First-principles data

(11-20)-oriented O4 Pu1 Sr1 surface in R-3m, 5.8 Å thin film | LDA+U (remark: doubtful) | electron work function: 5.4 eV
Cs2AgBiCl6 in I4/m | PET-OMAD-S (machine-learned potential) | second-order elastic constant C44: 4.36 GPa | ν_VRH: 0.386 | polycrystalline longitudinal sound velocity: 2.923 km/s | isotropic aggregate V_S: 1.258 km/s | θ_D^el: 135.6 K